Simulation summary

Na2UTiO6 in R3, No. 146 by r2SCAN shifted to the HSE06 gap -> refractive index at 589 nm (across c) 2.13, refractive index at 589 nm (along c) 1.90
La4Rh2Au5 in P2/m, No. 10 by r²SCAN -> shear modulus 21.6 GPa, Young's modulus 58.5 GPa, Poisson ratio 0.35, density 10.9 g/cm³, hydrostatic bulk modulus 60.3 GPa, universal anisotropy index 0.98
AgGa in P-6m2 by r²SCAN -> electrons per atom (filled shells, Ag 4d) 9.8, band centre from the Fermi level (filled shells, Ag 4d) -5.51 eV, electrons per atom (filled shells, Ga 4s) 1.3, band centre from the Fermi level (filled shells, Ga 4s) -6.20 eV, electrons per atom (filled shells, Ga 4p) 2.2, band centre from the Fermi level (filled shells, Ga 4p) -4.10 eV
Ag5VS4Cl2 in Amm2, No. 38 by r2SCAN shifted to the HSE06 gap -> computed onset above band gap 0.01 eV, onset of direct absorption at 10 per μm 1.65 eV, direct absorption at 589 nm 26 per μm, efficiency of an ideal solar cell 0.5 μm thick by direct absorption 32.6 %
CeAuI6 in P-1 by r2SCAN+rVV10 -> energy of formation -0.77 eV/atom
Nb4VRu in P4/mmm by r²SCAN -> mean Bader charge (Nb) 0.25 e, mean Bader charge (V) 0.21 e, mean Bader charge (Ru) -1.22 e
C2H6AlBr3Te in Pbcm, No. 57 by r2SCAN+rVV10 -> mean electron mass 0.84 m_e
tin selenide (SnSe) in Fmm2, No. 42 by r2SCAN+rVV10 -> mean Bader basin volume (Sn) 25.9 Å³, mean Bader basin volume (Se) 31.6 Å³
BaSnS2 in P21/c, No. 14 by r2SCAN+rVV10 -> hydrostatic bulk modulus 31.2 GPa
Ca2CuWO6 in P21/c, No. 14 by r2SCAN shifted to the HSE06 gap -> refractive index at 589 nm (along c) 2.19, refractive index at 589 nm (perpendicular to the bc plane) 2.24, refractive index at 589 nm (along b) 2.25
La3NTeSe in P21/m by r2SCAN+rVV10 -> volume 30.4 Å³/atom
SrSc2S4 in Pnma, No. 62 by r²SCAN -> mean electron mass 0.67 m_e
Na3LaY2Se6 in C2/m, No. 12 by r2SCAN+rVV10 -> electron density of states mass 1.3 m_e, effective density of conduction states at 300 K 3.8e+19 per cm³, distance to the next conduction band 0.32 eV, hole mass 1.2 m_e, hole density of states mass 3.0 m_e, effective density of valence states at 300 K 1.3e+20 per cm³
NaInNpBr6 in P-31c, No. 163 by r2SCAN+rVV10 -> electron density of states mass 12 m_e, effective density of conduction states at 300 K 1.1e+21 per cm³, distance to the next conduction band of its spin 0.00 eV, distance to the conduction bottom of the other spin 0.67 eV, hole mass 0.84 m_e, hole density of states mass 0.51 m_e
LaPdAu in Cmcm by r²SCAN -> unscreened plasma energy of free electrons 3.55 eV, least unscreened plasma energy over polarisations 3.33 eV, lowest plasmon 10.89 eV, sunlight absorbed by an opaque piece 49 %, daylight through a 10 nm film 34 %, width of hyperbolic range 0.00 eV
K3AlO3 in C2/m by r²SCAN -> mean electron mass 0.47 m_e